{"formula": "GaTiN2", "sg": "P4/mmm, tetragonal", "xc": "PBEsol", "remark": "doubtful: the cell and its end members may not have kept one structure", "formation energy referenced to the Fm-3m phases of GaN and TiN [meV per atom]": 156.8}